{"compound": "Rb₃ClBr₂", "space_group": "P3̄m1, #164", "method": "TM", "computed Eg [eV]": 4.4}
{"compound": "Hf₂VIn", "space_group": "P4/mmm, #123", "method": "r²SCAN", "average volume per atom [Å3/atom]": 20}
{"compound": "Pb₃SnSeTe₃", "space_group": "P4/mmm, #123", "method": "HSE", "computed Eg [eV]": 0.2}
{"compound": "L12 TiIr3", "space_group": "Pm-3m", "system": "at 2 GPa", "method": "r²SCAN", "lowest ω_opt(Γ) (< 0 if imaginary) [1/cm]": 131.4}
{"compound": "Na₂BaSiTe₄", "space_group": "I4̄2m, #121", "method": "r²SCAN", "εs": 11}
{"compound": "tantalum disulphide", "space_group": "R3̄m, #166", "system": "-0.8% uniaxial strain along [1-100]", "method": "LDA", "lowest ω_opt(Γ) (< 0 if imaginary) [1/cm]": 225.2}
{"compound": "KVTe₃", "space_group": "C222₁, #20", "method": "PBEsol+DMFT", "largest local d moment surviving at long times in the paramagnet [Bohr magnetons]": 0.304, "maximum instantaneous local moment of a d shell [Bohr magnetons]": 1.968, "QP mass enhancement": 1.285}
{"compound": "ZnIn₂GeO₆", "space_group": "R3̄, #148", "method": "HSE", "computed Eg [eV]": 3.1}
{"compound": "NaAgGa₂S₄", "space_group": "I4̄, #82", "method": "DD-RSH-CAM", "computed Eg [eV]": 3.6}
{"compound": "NbTi₂Ru", "space_group": "P4/mmm, #123", "method": "HISS", "density of states within about 0.2 eV of the Fermi energy [states/eV per atom]": 0.673, "mean Fermi velocity ⟨vF⟩ [10⁵ m/s]": 4.287}
{"compound": "YSc₃O₈", "space_group": "Cm, #8", "method": "GGA-PBEsol", "εs": 13}
{"compound": "stishovite (silicon(IV) oxide)", "method": "PET-OMAD-S (machine-learned potential)", "bulk modulus [GPa]": 281, "measured": "bulk modulus = 288 GPa (stishovite, high-pressure X-ray diffraction)"}
{"compound": "Ta₂Nb₇", "space_group": "C2/m, #12", "system": "+1% biaxial strain in the (100) plane", "method": "HSE12s", "density of states within about 0.2 eV of the Fermi energy [states/eV per atom]": 1.203, "energy difference ΔE with respect to the unstrained lattice [meV per atom]": 1.947, "average in-plane normal stress (+ tensile, − compressive) [GPa]": 1.017}
{"compound": "alpha-elemental boron", "space_group": "R3̄m, #166", "system": "+2.4% biaxial strain in the (0001) plane", "method": "r2SCAN+D4", "lowest ω_opt(Γ) (< 0 if imaginary) [1/cm]": 484.4, "relative permittivity εr (electronic contribution, averaged over directions)": 8.973, "long-wavelength refractive index n∞ averaged over polarisation directions": 2.996, "Δn (ne − no)": -0.440, "measured": "unstrained B (beta-rhombohedral, R-3m): electronic permittivity = 8.4 (polycrystal, short-wavelength side of the 21 um absorption band); unstrained B (phase not stated): refractive index = 3.1 (at 2000 nm, crystalline)"}
{"compound": "CoPdNi₂N", "space_group": "P4/mmm, #123", "method": "HSE", "remark": "not the ground state", "total magnetic moment per atom [μ_B/atom]": 0.2}
{"compound": "Ca₂CdZnTe₄", "space_group": "I4̄, #82", "method": "PET-OMAD-S (machine-learned potential)", "average volume per atom [Å3/atom]": 37}